Simulation summary

Q: What does rev-vdW-DF2 give for TiI4 on Al-terminated gamma-TiAl(110) (remark: an adsorbed state has a lower form, perhaps behind a barrier)?
A: The zero-point energy change on adsorption is 0.01 eV, the net Bader charge on the adsorbate is -0.67 e, the work function change on adsorption (one adsorbate per 1.37 nm²) is 0.41 eV and the highest harmonic wavenumber of the adsorbate is 301 cm-1.